Simulation summary

r²SCAN run on tetragonal lanthanum molybdenum oxide (La₂MoO₆) (No. 121) finished: absolute value of the nuclear quadrupole coupling constant of molybdenum = 2.75 MHz, highest ν_NQR(Mo) = 0.824 MHz
r2SCAN+U run on Pb2MnAlO2(BO3)2 (P21/c) finished: absolute value of the nuclear quadrupole coupling constant of boron = 2.50 MHz, highest ν_NQR(B) = 1.26 MHz
r²SCAN run on Cs2Ba(O2)2 (I-42d) finished: absolute value of the nuclear quadrupole coupling constant of barium = 68.4 MHz, highest ν_NQR(Ba) = 34.2 MHz, EFG tensor eigenvalue Vzz for O = 29.5 ×10²¹ V/m², O quadrupolar asymmetry parameter ηQ = 0.07, absolute value of the nuclear quadrupole coupling constant of oxygen = 18.2 MHz, highest ν_NQR(O) = 5.47 MHz
r²SCAN run on orthorhombic palladium platinum boride (Pd₂PtB) (No. 44) finished: absolute value of the nuclear quadrupole coupling constant of boron = 0.516 MHz, highest ν_NQR(B) = 0.270 MHz